Simulation summary

atomic H adsorbed on Co/Si-terminated CoSi(100) precovered with 12.8 Si per nm², 1.56 nm² cell
functional: r2SCAN+rVV10//rev-vdW-DF2
remark: the same calculation in rev-vdW-DF2 missed its lab check on clean surfaces; the slab's lower magnetic state isn't used; the clean surface's cell may differ in width
adsorption energy difference from the bare surface (positive if weaker): -0.36 eV